compound	symmetry	system	method	remark	result
YAG (YAG)	-	Li(Al), 24d Wyckoff site with 4 oxygen neighbors, average site–O distance 1.77 Å	DD-RSH-CAM	a charge may not be stable; the host's gap may be too wide	triple donor level (+3/+2) above Ev 1.82 eV; triple donor level (+3/+2) below Ec 6.26 eV; double donor level (+2/+1) above Ev 1.92 eV; double donor level (+2/+1) below Ec 6.16 eV
amorphous Ga-Zn mixed oxide with a molar Ga-to-Zn ratio of 1:1	-	O atom (bonded to 2 Ga and 1 Zn; 3.46 Å from the defect) at interstitial H (charge -1; as H on metal; nearest metals Zn at 1.7 Å, Zn at 1.7 Å, Ga at 3.1 Å, Ga at 3.2 Å and Ga at 3.4 Å)	r2SCAN meta-GGA	such values missed their lab check; a learned potential made the glass; usually not the lowest form at this charge; the sign means little, as η is near 1	¹⁷O quadrupole coupling constant (C_Q) 4.44 MHz; quadrupolar asymmetry 0.98
interstitial In near the interface of amorphous Al2O3 on amorphous InGa3Zn2O8	-	4.9 Å into the amorphous Al2O3 from interface 2, bonded to 5 O at charge +3, bonded to 2 O at charge +1	HSE06 hybrid DFT	one site in one model; the defect moves or rebonds away from this site; this method missed its lab check	a_iso (115In, atom with the most spin, q = +2) 10553.6 MHz
hydroxylated monoclinic HfO2 (-111) facet with 2.3 terminal OH and 2.3 μ-OH groups per nm²	-	adsorbed product of the step O-H* + O-MoO2Cl* → (O)2MoO2* + HCl (earlier: MoO2Cl2 binds at O-H and loses Cl as HCl), θ = 0.76 nm⁻²	r2SCAN on r2SCAN+rVV10 geometries	the product may have lower forms	adsorbate-induced vacuum level shift relative to the adsorbate-free surface 0.66 eV
zinc blende Zn0.67Mg0.33O with Si on 2.08% of the cation sites and compensating vacancies on 2.08% of the cation sites	-	stress-free, one quasi-random Zn30Mg16SiO48 cell	r2SCAN+rVV10	-	effective coordination of Zn atoms 3.9; mean bond length around Zn 1.967 Å; effective coordination of Mg atoms 4.0; mean bond length around Mg 1.956 Å; effective coordination of Si atoms 4.0; mean bond length around Si 1.652 Å
amorphous In-Zn mixed oxide with a molar In-to-Zn ratio of 1:1	-	90 O atoms, defect-free, melt-quenched sample 5	HSE06 on r2SCAN geometries	such values missed their lab check; a learned potential made the glass	avg. ¹⁷O QCC magnitude (C_Q, all sites) 2.90 MHz; mean absolute value of C_Q (e²qQ/h) for ¹⁷O at the 16 sites bound to 3 metal centres 4.39 MHz; mean absolute value of C_Q (e²qQ/h) for ¹⁷O at the 71 sites bound to 4 metal centres 2.62 MHz; mean absolute value of C_Q (e²qQ/h) for ¹⁷O at the 3 sites bound to 5 metal centres 1.63 MHz
hydrolytic cleavage of the silicon–oxygen bond of the SiO2 model compound SiF3-OSi(OH)3 by H3O⁺ in aqueous acid	-	1 M etchant, no further explicit water, associative path	DLPNO-CCSD(T)/CBS//B3LYP-D4 plus ωB97M-V/SMD solvation	this method missed its lab check; the change with temperature is unreliable; with so few waters the barrier may be far off	log10(k_Eyring/s⁻¹) per bond at 80 °C with 1 mol/L etchant -5.5; log10(k_Eyring/s⁻¹) per bond at 160 °C with 1 mol/L etchant -3.2
bare Co(0001) surface	-	ordered monolayer of the carboxylic acid C12H25NO2 (R-COOH → RCOO* + ½ H2, R = 11-aminoundecyl), coverage 3.81 molecules nm⁻², 1 per surface cell	rev-vdW-DF2	this kind of calculation missed its lab check; such tilts were far too large	angle between the chain axis and the surface normal 46 deg
transition state of nitrogen in-diffusion at the (100) surface of molybdenum	-	1.3 N/nm², most stable subsurface site at depth ≤ 2.15 Å ↔ most stable site at depth 2.15–4.3 Å	rev-vdW-DF2	-	frozen-host vibration frequency of the nitrogen atom for the softer of its two modes transverse to the path 560 1/cm; higher frequency of the two N modes orthogonal to the reaction coordinate in a rigid host 662 1/cm
(101) surface of α-cristobalite SiO2 with a single-silanol density of 4.9 nm⁻²	-	O atom (in C4H10BO2; bonded to B and C; one of 2 alike) of the adsorbed product of the step O-H* + B(OEt)3 → O-B(OEt)2* + EtOH, θ = 0.61 nm⁻²	HSE06 ΔSCF on r2SCAN+rVV10 geometries	its lab check passed, but had no case like this; the product may have lower forms	binding energy Eb of the oxygen 1s level with respect to the vacuum level of the surface without adsorbates (calibrated to one measured line) 538.03 eV; O 1s chemical shift referenced to the substrate's own O 1s line 0.08 eV
F-decorated V_O near the interface of SiO2 on relaxed (unstrained) Si0.25Ge0.75(001)	-	0.0 Å into the a-SiO2 from interface 1	HSE06 hybrid DFT	one site in one model; its depth differs with its charge; this method missed its lab check	a_iso (29Si, atom with the most spin, q = 0) -366.8 MHz
hexagonal gallium nitride	-	Pb(Ga), charge state -1	DFT (PBEsol)	-	minimum principal value of the onsite force-constant tensor Φii of the lead atom 13.8 eV/Å²; middle eigenvalue of the on-site force-constant matrix of Pb 13.9 eV/Å²; largest eigenvalue of the on-site force-constant matrix of Pb 13.9 eV/Å²
α-Al2O3(0001) (hydroxylated, bridging OH: 15.3 nm⁻²)	-	band of the O-H stretch of hydrogen-bonded OH bonded to two Al and Zn (the higher in wavenumber of 2 such; one mode per cell) at the reacting site after the step O-SiMe3* + ZnEt2 → O-ZnEt* + SiMe3Et (earlier: SiMe3(NMe2) binds at O-H and loses NMe2 as HNMe2), 1.4 nm² supercell	DFT (PBEsol)	such values missed their lab check in r2SCAN+rVV10; another conformer than in r2SCAN+rVV10; the product may have lower forms	band position (harmonic approximation) 3393 1/cm
shorted FeCAP made of (001)-oriented Pca21 Hf0.5Zr0.5O2 and Ni(111) electrodes	-	8-cation-layer film, cation-ordered, fcc Ni electrodes strained to the film's lattice, monodomain, sharp interfaces, polarization referenced to the cubic fluorite phase	HSE06 band edges on the r2SCAN+rVV10 line-up	this method missed its lab check	Φn (P pointing away from the interface) 2.19 eV; conduction-band offset from the electrode Fermi level (P toward the interface) 2.89 eV; hole injection barrier at the electrode from which the polarization points away 3.59 eV; hole injection barrier at the electrode to which the polarization points 2.89 eV
N substituting for O near the SiO2/Al0.25Ga0.75N interfaces on both polar faces	-	N-face (000-1) Al0.25Ga0.75N/a-SiO2 interface 2, site 1.2 Å into the SiO2, bonded to 2 Si	HSE06 hybrid DFT	one site in one model	spin-only total magnetic moment of the supercell, charge state +1 0.00 μB; shortest bond length of the N atom, to N, charge state +1 1.482 Å; IAO-based partial atomic charge on N at total charge +1 -0.77 e
free-standing (101)-oriented anatase TiO2 film (I41/amd, 6 cation layers thick)	-	2 × 1 lateral supercell, no passivation, In_Ti ×2 and V_O ×1 per 39 Å² cell, dopants in the outermost cation plane	r2SCAN+rVV10	this method missed its lab check	segregation energy per In atom from the film center, negative if favored -0.276 eV per In
amorphous oxide with a metal composition of In:Ga:Zn = 2:1:3	-	O atom (bonded to 1 In and 3 Zn at 1.93 to 2.12 Å), defect-free, melt-quenched sample 6	HSE06 on r2SCAN geometries	such values missed their lab check; a learned potential made the glass	¹⁷O quadrupole coupling constant (C_Q) 1.11 MHz
reaction Si2H6* → 2 SiH3* on Si-terminated IrSi(011) (axes b < a < c) precovered with 4.4 PF3 per nm²	-	1.57 nm² surface supercell	harmonic transition-state theory on r2SCAN+rVV10//rev-vdW-DF2	the same calculation in rev-vdW-DF2 missed its lab check on clean surfaces' barriers; only an estimate, as no saddle converged; further bonds break past the saddle	log10 of the forward rate coefficient in s⁻¹ at 200 °C -2.0; log10 of the forward rate coefficient in s⁻¹ at 300 °C 0.1; log10 of the forward rate coefficient in s⁻¹ at 400 °C 1.7; common logarithm of the reaction probability per surface collision from the gas phase at 300 °C, layer blocking not included -12.3
barium fluoride (BaF2)	Fm-3m	fluorite structure, (001)[100] shear, other stress components relaxed	DFT (PBEsol)	the same calculation in r2SCAN missed its lab check; in r2SCAN an instability sets in before the peak	ideal shear strength (ISS) taken as the first peak in true stress 7.79 GPa
amorphous In-Ga mixed oxide with a molar In-to-Ga ratio of 3:1	-	O atom (bonded to 4 In; 2.91 Å from the defect) at interstitial H (charge +1; as a hydroxyl; nearest metals In at 2.4 Å, In at 2.4 Å, In at 2.8 Å, In at 2.9 Å and In at 2.9 Å)	HSE06 on r2SCAN geometries	such values missed their lab check; a learned potential made the glass	¹⁷O quadrupole coupling constant (C_Q) -2.59 MHz
uncoated MgO(100) substrate	-	ordered monolayer of the phosphonic acid C10H6F17O3P (R-PO(OH)2 → RPO3H* + H*, R = 1H,1H,2H,2H-perfluorodecyl, H* on a surface anion), coverage 3.25 molecules nm⁻², 2 per surface cell	rev-vdW-DF2	not checked against measurements	average reaction energy per adsorbate (uncoated surface and gas as reference, negative = favourable) -2.87 eV; area-normalized reaction energy with respect to the uncoated substrate and the vapor (negative values favorable) -9.3 eV/nm²
parallel bilayer of GaSe-type InS on SnSe2 in AbC CaaC stacking	-	site letters run upward, cations lowercase and anions uppercase, layers constrained to equal in-plane lattice constants	DFT-LDA	not checked against measurements	energy relative to AbC AbbA stacking 82.78 meV per unit cell; interlayer gap Δz between the interfacial atomic planes 3.653 Å; electrostatic potential step Δφ across the slab (vacuum above minus below) 10.5 mV
the reaction Ir(acac)3* → Ir(acac)2* + acac* on Ir(211) precovered with 1.1 acac per nm²	-	1.82 nm² cell, acac: acetylacetonate	optB88-vdW//rev-vdW-DF2	the same calculation in rev-vdW-DF2 missed its lab check on clean surfaces' barriers; DFT didn't follow the whole path	barrier height from the adsorbed reactant to the transition state 1.16 eV
diamond (carbon)	-	Au(C), charge -1, spin 1, about C3v symmetry, nucleus: C with 4 C at 1.47 to 1.56 Å, 2.66 Å from the atom with the most spin, mean of 3 alike	PBEsol on HSE06 geometries	-	¹³C isotropic hyperfine parameter a_iso -5.01 MHz; dipolar part of the ¹³C hyperfine interaction, (A∥ − A_iso)/2 0.39 MHz; integrated spin magnetization in the atom's Voronoi volume 0.000 electrons